Within r²SCAN, the Ti4C3N(110) surface [Pm-3m] (top layer half a layer of Ti2C2, then Ti2CN) is found to have an average surface stress (f_xx + f_yy)/2 (positive in tension) of 0.5 N/m. The (010) surface of SrMg2Au [Cmcm] (ending in Sr over 2 Mg) was studied in r²SCAN, where its average surface stress (f_xx + f_yy)/2 (positive in tension) equals 0.3 N/m. The (101) face of Nb5Si3 (pentaniobium trisilicide) [I4/mcm] (top layer Nb, then Si) was studied in r²SCAN, where its average surface stress (f_xx + f_yy)/2 (positive in tension) equals 1.4 N/m. Within r²SCAN, the (101) face of thorium nickel silicide ThNi2Si2 [I4/mmm] (top layer Si, then Ni) is found to have an average surface stress (f_xx + f_yy)/2 (positive in tension) of 2.1 N/m.